DFT results

Formula & Symmetry & Case & Functional & Remark & Result \\
\hline
2×1-reconstructed Si(001), otherwise H-terminated & - & reaction GeH3* → GeH* + H2(g) (elimination from an adsorbed fragment; the group's H leaves with one of its own H atoms) at the two atoms of one dimer (Si-GeH3 and Si-H), A = 2.36 nm² per surface cell & transition-state theory on r2SCAN+rVV10 & not checked against measurements; a higher saddle may lie on the way; the surface rearranged as it relaxed & log10 of the rate constant in s⁻¹ at 400 °C 0.9; log10 of the rate constant in s⁻¹ at 600 °C 3.7; log10 of the rate constant in s⁻¹ at 800 °C 5.4; log10 of the rate constant in s⁻¹ at 1000 °C 6.7 \\
rutile GeO$_2$ & - & N–vacancy defect pair (N$_{\mathrm{O}}$–v$_{\mathrm{O}}$), charge +1, atom: O with 3 Ge at 1.76 to 1.87 Å, 3.9 Å from the defect & r2SCAN & - & ground-state Bader charge of O -1.31 e; change in O Bader charge relative to the perfect crystal -0.02 e \\
an adatom of W on the Se face on free-standing monolayer WSSe (Janus 2H) & - & - & r2SCAN+rVV10 & the same atoms are lower as another defect; not checked against measurements & binding energy of the free neutral atom to the sheet (positive if bound) 1.09 eV \\
amorphous InGaZnO4 & - & 14 O atoms (those within 4 Å of the defect) at an O vacancy holding one H (charge +1; as H on metal; the missing O was bonded to 1 In and 3 Ga; nearest metals Ga at 2.0 Å, Ga at 2.3 Å, Ga at 2.4 Å, In at 2.5 Å and Ga at 3.7 Å) & r2SCAN & not checked against measurements; a learned potential made the glass; without the cell's charged background, about 0.2 eV higher per unit of positive charge & mean initial-state chemical shift in O 1s binding energy with respect to the same sites in the defect-free host 0.16 eV \\
SiMe4 adsorbed on β-Si3N4(0001) with 6.0 OH and 6.0 NH per nm² & - & not dissociated, surface concentration 0.67E14 cm-2 & r2SCAN+rVV10 & the surface is metastable, as it has a lower form & shortest non-bonded adsorbate H to surface O distance 2.56 Å \\
fluorinated β-Ga$_2$O$_3$ (010) surface with an F coverage of 11.6 nm⁻² & - & ligand transfer F* + SiHCl(CH3)2 → Cl* + SiHF(CH3)2, which hands Cl to a top Ga atom (originally bonded to 3 F and 2 O), surface area of 1.37 nm² per cell & r2SCAN+rVV10 & not checked against measurements; includes a rearrangement after desorption; the ligand ends on another atom; the surface is metastable, as it has a lower form & desorption energy of the gaseous reaction product -0.09 eV \\
non-crystalline Al$_2$O$_3$ with 7.2 surface OH groups per square nanometer & - & Mo(C6H6)2 adsorbed, A = 1.11 nm² per cell & r2SCAN+rVV10 & not checked against measurements; a structure isn't fully relaxed; one patch of a glass that a learned potential made; the slab has a lower form & adsorption energy for molecular (undissociated) adsorption, negative if favorable -0.92 eV \\
Ru$_2$Si & Pnma & no deviation from stoichiometry & RPBE + transition-state theory with r2SCAN vibrations & the same calculation in r2SCAN missed its lab check on diffusion in compounds; a lower path may exist & -d ln D/d(1/k$_{BT}$) at 300 °C, D being the net-transport (not tracer) diffusivity of Si along b 3.37 eV; log₁₀ of the b-axis Si diffusivity for net mass transport (not the tracer diffusivity) in cm²/s at 100 °C -46.5; log₁₀ of the b-axis Si diffusivity for net mass transport (not the tracer diffusivity) in cm²/s at 300 °C -30.8; log₁₀ of the b-axis Si diffusivity for net mass transport (not the tracer diffusivity) in cm²/s at 400 °C -26.4 \\
proton dissociation step [CeCl(H2O)7]^2+ <=> [CeCl(OH)(H2O)6]^+ + H^+ in water & - & - & LC-ωPBE-D3(BJ)/SMD//B3LYP-D4 with no outer waters and a literature proton hydration energy & the same calculation in ωB97M-V/SMD missed its lab check; the method's mean absolute error on like measurements is 4.1 log units & acid dissociation constant (pKa) at 25 °C 9.9 \\
non-crystalline HfO$_2$ with 6.7 surface OH groups per square nanometer & - & (cyclopentadienyl)tris(dimethylamido)hafnium adsorbed on a full inhibitor layer of butanoic acid (bound by nPrCOOH + OH* → C4H7O2* + H2O; 5.0 per nm²), less one molecule per cell,, A = 1.19 nm² per cell & r2SCAN+rVV10 & not checked against measurements; one patch of a glass that a learned potential made & adsorption energy for molecular (undissociated) adsorption, negative if favorable -0.98 eV \\
MoSi2 & - & step along [1-11] on the (110) surface, C11b structure, unreconstructed, one layer high, from the vicinal (3 2 -1) surface with terraces 9.8 Å wide, third lowest-energy edge termination in PBEsol at midway chemical potentials, whose least coordinated atom is Mo with 5 neighbours, with 1 fewer Si atom per period than the crystal and its terraces would have & r2SCAN+rVV10 on rescaled PBEsol geometries & this method missed its lab check & step formation energy per period at chemical potentials midway between the elemental limits 1559 meV; E$_{step}$ per unit length (μ midway between the pure-element limits) 345.4 meV/Å; formation energy per step period at the chemical potential of elemental molybdenum 1192 meV; formation energy per step period at the chemical potential of elemental silicon 1927 meV \\
bare Ru(0001) & - & tetrakis(ethylmethylamido)hafnium adsorbed on a full inhibitor layer of acetylacetone (enol) (bound by Hacac → C5H7O2* + ½ H2; 2.5 per nm²), less one molecule per cell,, 1.57 nm² cell & transition-state theory on rev-vdW-DF2//r2SCAN+rVV10 & not checked against measurements; with estimated vibrations & Arrhenius parameter E$_a$ of molecular desorption at 250 °C 1.00 eV; log10 of the rate constant for non-dissociative desorption in s⁻¹ at 150 °C 8.5; log10 of the rate constant for non-dissociative desorption in s⁻¹ at 250 °C 10.8; log10 of the rate constant for non-dissociative desorption in s⁻¹ at 350 °C 12.3 \\
anatase TiO$_2$ & - & substitutional Fe on the Ti site (Fe$_{\mathrm{Ti}}$), charge +2, spin 2, about Cs symmetry, nucleus: O with 1 Fe at 1.84 Å and 2 Ti at 1.98 Å, 1.84 Å from the atom with the most spin & r2SCAN on HSE06 geometries & a lower, rearranged state exists & quadrupolar coupling constant χ of oxygen-17 -4.30 MHz; Voronoi spin population of the atom 0.061 electrons \\
amorphous In-Ga-O with In:Ga = 1:5 & - & Ga atom (bonded to 5 O at 1.91 to 2.07 Å), sample 1, generated by quenching, no defect introduced & LAK on r2SCAN geometries & such values missed their lab check; a learned potential made the glass & ⁷¹Ga QCC (C_Q) 15.5 MHz \\
gas-phase reaction Ni(CO)3(CNMe) → Ni(CO)2(CNMe) + CO & - & CNMe: methyl isocyanide & a collision-limit estimate on ωB97M(2)//PBE0-D3(BJ) & not checked against measurements & log10(k∞,max/s⁻¹) at 200 °C 1.3; log10(k∞,max/s⁻¹) at 300 °C 4.2; log10(k∞,max/s⁻¹) at 400 °C 6.3 \\
Ni$_2$Si & Pnma & freestanding [001]-oriented nanowire, 0.48 nm in diameter,, wire stoichiometry Ni$_8$Si$_4$, 12 atoms in the 1D unit cell & r2SCAN & magnetic here, unlike the bulk, perhaps spuriously & mean relative bond-length change Δd/d$_0$ on relaxing the ideal bulk-truncated structure -3.2 %; maximum transverse internuclear separation d$_{max}$ in the wire 3.3 Å \\